Computed values

Q: What does DFT (PBEsol) give for FrLuSe2 in P63/mmc?
A: The C33 is 84.35 GPa, the C44 is 24.32 GPa, the Poisson's ratio (Hill) is 0.250, the speed of sound (longitudinal, polycrystalline) is 3.097 km s⁻¹, the S-wave velocity of the polycrystalline material is 1.789 km s⁻¹ and the Debye temperature from elastic wave velocities is 188.8 K.

Q: What does DFT (LDA) give for Ti2Al in P63/mmc?
A: The formation energy is -0.3 eV/atom.

Task: estimate the DFT (r2SCAN) result for Ti2Se3 in R-3c ((0001) plane strained biaxially by +1%) (remark: without LO-TO splitting).
Answer: highest-frequency Γ mode without LO–TO splitting 321 cm⁻¹

Task: estimate the hybrid DFT (HSE06) result for L12 CrCo3 (remark: doubtful: the cells may be in different spin or electronic states, so their differences needn't come from the stated change).
Answer: magnetic moment 0.2 Bohr magnetons per atom